Simulation summary

Calculations on Au6MnMg5 (Immm) with r2SCAN yield a net magnetization of 0.0 μB/atom.
With r2SCAN+U, we obtain for UK2BrCl6 (P1) a net magnetization of 0.1 μB/atom.
Calculations on Cs2PuO4H2 (P-1) with r2SCAN yield a net magnetization of 0.4 μB/atom.
With r2SCAN+rVV10, we obtain for KLiPaSe3 (Cmcm) a net magnetization of 0.0 μB/atom.
Calculations on CaMnF6 (Fm-3m) with r2SCAN+U yield a net magnetization of 0.0 μB/atom.
Calculations on V3FeS6 (P6322) with r2SCAN yield a net magnetization of 0.0 μB/atom.
With r2SCAN, we obtain for V2CuSe4 (Fd-3m) a net magnetization of 0.4 μB/atom.
With r2SCAN+U+rVV10, we obtain for Mn2CaK3Br9 (P-3m1) a net magnetization of 0.0 μB/atom.
Calculations on FeCo4 (I4/mmm) with r2SCAN yield a net magnetization of 2.1 μB/atom. When Fe0.2Co0.8 (alloy) is measured, the saturation moment per atom is 1.95 μB.
Calculations on NpGd2N4 (Pbam) with r2SCAN yield a net magnetization of 0.0 μB/atom.
Calculations on Hf2NiRu (P4/mmm) with r2SCAN yield a net magnetization of 0.0 μB/atom.
With r2SCAN, we obtain for Gd2Co7-type Co7La2 a net magnetization of 1.1 μB/atom. In the lab, Co7La2 (P63/mmc) shows a saturation moment per atom of 0.733 μB.
With r2SCAN, we obtain for Ta2AgO6 (P4/mmm) a net magnetization of 0.1 μB/atom.
With r2SCAN, we obtain for Cu2TiZr3 (P4/mmm) a net magnetization of 0.2 μB/atom.
With r2SCAN+rVV10, we obtain for FeKSeS (C2) a net magnetization of 0.0 μB/atom.
Calculations on Ba2Y2Mn4O11 (Cmmm) with r2SCAN+U yield a net magnetization of 0.0 μB/atom.